formula & symmetry & system & theory & remark & result \\
\hline
O_N in a stack of (010)-oriented m-HfO2 between (001)-oriented TiN electrodes & - & 4.2 Å inside the electrode from interface 2, at a site bonded to 6 Ti, 9.4×10¹³ per cm² & PBEsol & one site in one model; not checked against measurements & defect formation energy for electrons exchanged with the electrode Fermi level, with respect to O2 and N2 molecules -1.66 eV \\
CH3C(C)CH* → CH3C(C)C* + H* on Ru(0001) & - & - & r²SCAN+rVV10//rev-vdW-DF2 & the same calculation in rev-vdW-DF2 missed its lab check & reaction barrier measured from the adsorbed reactant 0.65 eV \\
a shorted capacitor of tetragonal (P4mm) PbTiO3 (001) between TiN(001) electrodes & - & 17 cation planes thick, ending in PbO, rock-salt TiN strained to fit the film, abrupt single-domain model & RPBE on r²SCAN+rVV10 geometries & not checked against measurements; the electrode is strained by up to 8.1%; carriers spilled into the film in r2SCAN+rVV10, so barriers and fields reflect a pinned band edge, not the interface & out-of-plane internal field E_int in the film (positive if parallel to the polarization) 0.2 MV/cm \\
In-Ga-Zn oxide (amorphous, 1:1:4 metal atomic ratio) & - & Zn atom (bonded to 4 O; 3.80 Å from the defect) at an O vacancy holding one H (charge -1; as H on metal; the missing O was bonded to 1 Ga and 3 Zn; nearest metals Ga at 1.7 Å, Zn at 2.0 Å, Zn at 2.5 Å, Zn at 2.6 Å and Zn at 3.3 Å) & LAK on r²SCAN geometries & such values missed their lab check; a learned potential made the glass; it may ionize in a larger cell; metals trap two of the electrons, and in HSE06 such forms are almost never as stable as charge +1; includes a lasting rearrangement of the glass & ⁶⁷Zn NMR quadrupolar coupling parameter C_Q 18.4 MHz \\
BOC(CF3)(CHC(CF3)(O)) adsorbed on Cu(111) & - & - & rev-vdW-DF2 & - & shortest B-Cu distance (adsorbate B, surface Cu) 2.02 angstrom; shortest O-Cu distance (adsorbate O, surface Cu) 2.12 angstrom; B–O bond length in the adsorbate 1.35 angstrom; maximum O-C bond length within the adsorbate 1.34 angstrom; longest C–C bond in the adsorbed species 1.55 angstrom; maximum C-F bond length within the adsorbate 1.36 angstrom \\
clean (010) face of orthorhombic NiSi (Pnma, shortest axis b) & - & Cl atom (in Cl3MoO; bonded to Mo) of reacted MoOCl4 (split into Cl3MoO (on Ni and Si) and Cl (on Si)), coverage 0.89 per nm² & PBEsol ΔSCF on r²SCAN+rVV10 geometries & not checked against measurements; the thin slab distorts; the surface is metastable, as it has a lower form; other products may be lower & Cl 2p3/2 binding energy shift relative to Cl bonded to Mo in gas-phase MoOCl4 (work function of the adsorbate-free surface added) -2.99 eV \\
Mo (110), bare & - & reaction Mo(C6H6)2 → C12H11Mo* + H* (by C-H scission) at a full inhibitor layer of bis(dimethylamino)dimethylsilane (bound by SiMe2(NMe2)2 → SiC6H17N2* + ½ H2; 2.0 per nm²), 1.54 nm² cell, gas at 10 Pa & transition-state theory on optB88-vdW//r²SCAN+rVV10 & not checked against measurements; an unconfirmed saddle; the inhibitors move aside, over an unknown barrier; with estimated vibrations & activation energy of the reaction from the adsorbed state, from the local Arrhenius slope at 250 °C 1.73 eV; log10 of the surface reaction rate constant relative to the adsorbed state, k in s⁻¹, T = 250 °C -5.0; log10 of the rate constant of the reverse reaction in s⁻¹ at 250 °C 6.4 \\
the gas-phase dissociative ionization e⁻ + TiCp(OMe)2 → TiCp(OMe) + OCH3⁺ (rearranged) + 2 e⁻ & - & - & r²SCAN-D4//ωB97X-D3(BJ) & not checked against measurements & E_th (thermochemical, 0 K) 11.82 eV \\
hydroxylated α-Al2O3(0001), with 15.3 bridging OH per nm² & - & band of the O-H stretch of weakly hydrogen-bonded OH bonded to two Al (the higher in wavenumber of 2 such; one mode per cell) at the reacting site after the step O-H* + SiMe2(NMe2)2 → O-SiMe2(NMe2)* + HNMe2, 1.4 nm² cell & PBEsol & such values missed their lab check in r2SCAN+rVV10; the product may have lower forms & ω_harm 3750 1/cm \\
gaseous GeMe(NMe2) & - & name: (dimethylamido)(methyl)germanium & ωB97M-V without VV10//ωB97X-D3(BJ) & not checked against measurements & mean static electronic polarisability 12.7 Å^3 \\
rutile TiO2 supercell of 16 formula units with 1 Ti replaced by Mg and another 1 Mg added interstitially & - & lowest arrangement found, stress-free, space group Cm, the ideal rutile cell's axes a ≤ b & PBEsol & the same calculation in PBEsol on the r2SCAN+rVV10 structure missed its lab check; the rutile cell can't hold a distortion that may lower it & electronic dielectric constant along a 6.09; optical dielectric constant along the b axis 6.06; cc component of the high-frequency dielectric tensor ε_∞ 7.46 \\
gas-phase reaction Co(vtms)(CO)2(NO) → Co(CO)2(NO) + SiMe3(vinyl) & - & vtms: vinyltrimethylsilane & ωB97M-V//PBE0-D3(BJ) & this method missed its lab check; the functionals disagree widely; spin-contaminated & bond-breaking enthalpy at 298 K 99.5 kJ mol⁻¹; reaction Gibbs energy, Δ_rG, at T = 298 K and p = 1 bar 41 kJ mol⁻¹; reaction Gibbs energy, Δ_rG, at T = 500 K and p = 1 bar -1 kJ mol⁻¹; reaction Gibbs energy, Δ_rG, at T = 700 K and p = 1 bar -42 kJ mol⁻¹ \\
an isolated pair of neutral C and Mo atoms & - & lowest electronic state found, spin-unrestricted & scalar-relativistic ωB97M-V & unlike r2SCAN's & N_α − N_β at R = 0.7 Å 0.00 \\
gas-phase dissociative electron attachment e⁻ + GaMe2(GeH3) → GaMe2 + GeH3⁻ & - & - & r²SCAN-D4//ωB97X-D3(BJ) & not checked against measurements & E_th (thermochemical, 0 K) 1.19 eV \\
two H sitting in one O vacancy of amorphous In-Ga-Zn oxide having In:Ga:Zn = 3:1:1 & - & - & HSE06 (relaxed in HSE06) & a learned potential made the glass; not checked against measurements & standard deviation over sites of the lowest single-hop migration barrier for H moving between metal atoms, charge state 0 0.31 eV; s.d. among sites of the barrier for the easiest single hop taking two metal-bound hydrogen atoms to one metal-bound hydrogen atom and an OH group (defect charge 0) 0.38 eV \\
Al–Pb pair (neutral atoms, isolated) & - & lowest electronic state found, spin-unrestricted & scalar-relativistic r²SCAN & - & N_α − N_β at R = 0.6 Å 1; N_α − N_β at R = 0.7 Å 1; N_α − N_β at R = 0.8 Å 1; N_α − N_β at R = 0.9 Å 1; N_α − N_β at R = 1 Å 1; N_α − N_β at R = 1.1 Å 1 \\
4H-silicon carbide & P63mc, hexagonal & vanadium-for-Si substitution, on the quasi-cubic site of Si, net spin 1 μB at charge 0 and 2 μB at charge -1 & HSE06 & - & (-/0) level relative to the valence band maximum 1.96 eV; (-/0) level's depth below the conduction band minimum 1.18 eV \\
amorphous TiO2 & - & reaction Ti-O + H2 → Ti-H + H-O of one molecule with one Ti-O bond, at one 1.87 Å bond picked for a low transition state, with the attacked Ti bonded to 5 O, and the leaving O to 3 Ti at angles of 101° and 124° to the bond & PBE0-D3(BJ) on r²SCAN+rVV10 geometries & the same calculation in r2SCAN+rVV10 missed its lab check on reaction energies; a learned potential made the glass; other bonds change too; the search is unsure in glasses with a metal; reducing the cations instead may be far more favourable; the attacked bond doesn't fully break & ΔE_rxn (vs. free molecule + empty glass, negative = favourable) 0.63 eV \\
[SrF(OH)(H2O)6](aq) & - & dodecahedral, singlet & B3LYP-D4/C-PCM with 12 explicit outer waters & - & mean Sr–F bond distance 2.498 angstrom; d_avg(Sr–OH) 2.548 angstrom; average strontium–water bond length 2.707 angstrom; number of H-bonds donated by the solute to the outer waters 13; count of accepted hydrogen bonds from outer-sphere water 8 \\
wurtzite GaN (11-20) slab model (space group P63mc, 10 cation layers, no substrate) & - & bare & one-shot HSE06 on r²SCAN+rVV10 orbitals and geometries & this method missed its lab check; the k-mesh can miss a band edge & mean bulk-based ionization potential (IP) of the top and bottom surfaces 6.62 eV \\
a-Si3N4 slab terminated by NH2 (4.3 nm⁻²) and NH (4.3 nm⁻²) & - & reaction N-H* + RuCpEt(CO)2 → N-RuEt(CO)2* + CpH (RuCpEt(CO)2 = dicarbonyl(cyclopentadienyl)(ethyl)ruthenium), 1.16 nm² cell, gas at 10 Pa & transition-state theory on HSE06-D3(BJ)//r²SCAN+rVV10 & r2SCAN+rVV10 missed its lab check on sticking probabilities; a higher saddle may lie on the way; its edge-sharing tetrahedra may be unusually reactive; one patch of a glass that a learned potential made; the slab has a lower form & log10(net TOF / s⁻¹) at 150 °C, without competing reactions -10.7; log10(net TOF / s⁻¹) at 250 °C, without competing reactions -9.0; log10(net TOF / s⁻¹) at 350 °C, without competing reactions -7.8; log10(net TOF / s⁻¹) at 450 °C, without competing reactions -6.9 \\
one H trapped in an O vacancy in amorphous Ga2O3 & - & - & r²SCAN & a learned potential made the glass; not checked against measurements & SD over sites of the vacancy-filling reaction energy per H atom, H2 gas as source, charge 0 before and +1 after filling, E_F = E_CBM 0.31 eV; SD over sites of the vacancy-filling reaction energy per H atom, H2 gas as source, charge +2 before and +1 after filling, E_F = E_CBM 0.50 eV \\
Si(111), with one H on each top Si atom & - & etch step (*Si)3Si• + SF6(g) → (*Si)3SiF + SF5(g) (the dangling bond taking F from SF6), 1.15 nm² cell & transition-state theory on r²SCAN+rVV10 & this method missed its lab check on barriers; semilocal DFT tends to lower or remove radicals' barriers & common logarithm of the rate in s⁻¹ per empty site for crossing the barrier from the gas at 1 Torr and 25 °C 1.2; common logarithm of the rate in s⁻¹ per empty site for crossing the barrier from the gas at 1 Torr and 250 °C 2.3; common logarithm of the rate in s⁻¹ per empty site for crossing the barrier from the gas at 1 Torr and 600 °C 3.1; common logarithm of the rate coefficient in s⁻¹ for crossing the barrier from the adsorbed state at 25 °C 8.9; common logarithm of the rate coefficient in s⁻¹ for crossing the barrier from the adsorbed state at 250 °C 10.9 \\
diamond-cubic germanium & - & H interstitial complexed with a substitutional B dopant, at the measured lattice, charge 0, C3v symmetry, local vibrational mode: the 3rd highest of 4 & r²SCAN & less sure, as it changed much in a smaller cell & deuterium isotopic shift Δν in the harmonic approximation (D substituted for the defect H) -7.5 1/cm; harmonic frequency ratio r = ω(H)/ω(D) for deuterium substitution of the defect's hydrogen 1.015; isotopic shift Δν in the harmonic approximation (¹⁰B relative to ¹¹B at the B atom of the defect) 22.4 1/cm \\
4H-SiC (P63mc) at a substitutional Al doping level of 7.6×10²⁰/cm³ (1.56% of Si lattice sites) & - & periodic array of neutral dopants, site beside 4 C (hexagonal), at the undoped r2SCAN lattice, site symmetry 3m & r²SCAN & the same calculation in HSE06 missed its lab check; another form is close in energy, and other methods may prefer it & change in m_opt with SOC relative to without SOC (undoped host, RBA, matched hole density) 0.0 % \\
monoclinic hafnium oxide & P21/c, monoclinic & N interstitial complexed with a H interstitial, in its lowest form at each charge & DD-r²SCAN & not checked against measurements & (0/2+) level relative to the valence band maximum 2.45 eV; pressure dependence of the (+2/0) level above E_V, d(E_T − E_V)/dP -6 meV/GPa; pressure coefficient of the depth of the (+2/0) charge transition level below the conduction band edge 14 meV/GPa \\
amorphous InGaZnO4 (cooled at 3 K/ps) & - & metal with a share of the trapped electrons at interstitial H (charge -1; with two electrons trapped on metals) & HSE06 on r²SCAN geometries & such values missed their lab check, which had only other elements; a learned potential made the glass; some sites may ionize in a larger cell; some sites aren't minima in HSE06; most sites include a lasting rearrangement of the glass; most sites are probably less stable than at charge +1 & mean magnitude of the ¹¹⁵In quadrupolar coupling constant C_Q over 28 sites where that atom is In 318 MHz; smallest absolute ¹¹⁵In quadrupole coupling constant C_Q among 28 sites where the atom is In 112 MHz; max abs(C_Q) for ¹¹⁵In over 28 sites where that atom is In 526 MHz; 1σ variation over 28 In sites in the unsigned ¹¹⁵In NMR quadrupolar coupling C_Q 98 MHz; 6-site mean of the magnitude of C_Q = eQV_zz/h for In-115 bound to 3 O 327 MHz; 16-site mean of the magnitude of C_Q = eQV_zz/h for In-115 bound to 4 O 341 MHz \\
a shorted capacitor of polar (Pca21) Hf0.5Zr0.5O2 (001) on Ti-ended TiN(111) and under W(110) & - & 8 cation planes thick, ordered alloy, rock-salt TiN and bcc W strained to fit the film, abrupt single-domain model, polarization counted from cubic fluorite, polarized away from the top interface, planes counted from the interface that the polarization points away from & r²SCAN+rVV10 & not checked against measurements; the film became distorted at an interface & PDOS of cation plane 7 at the Fermi level 0.045 per eV per cation; PDOS of cation plane 8 at the Fermi level 0.30 per eV per cation \\
an isolated pair of neutral He and Cr atoms & - & lowest electronic state found, relative to the separate atoms & scalar-relativistic r²SCAN & not checked against measurements & pair interaction energy at an interatomic distance of 1.2 Å 5.565 eV; pair interaction energy at an interatomic distance of 1.3 Å 3.624 eV; pair interaction energy at an interatomic distance of 1.4 Å 2.399 eV; pair interaction energy at an interatomic distance of 1.5 Å 1.629 eV; pair interaction energy at an interatomic distance of 1.6 Å 1.141 eV; pair interaction energy at an interatomic distance of 1.8 Å 0.620 eV \\
the reaction CHOH* → CH* + OH* on Si-terminated PtSi(011) (axes b < a < c) & - & - & r²SCAN+rVV10//rev-vdW-DF2 & the same calculation in rev-vdW-DF2 missed its lab check & reaction barrier measured from the adsorbed reactant 0.71 eV \\
titanium & P63/mmc, hexagonal & V substituting for Ti at the I2 intrinsic stacking fault on (0001) & PBEsol on r²SCAN geometries & not checked against measurements; this method finds another magnetic state & segregation energy at the site closest to the fault plane (negative = bound) -0.076 eV \\
zincblende GeSi & - & Ag-for-Si substitution & DD-RSH-CAM & a charge may not be stable & lowest stable charge state -2 e \\